- trigonal ZnMgO2 (P3m1), (11-20) facet, 9.9 Å thick layer: DFT (LDA) EA 3.88 eV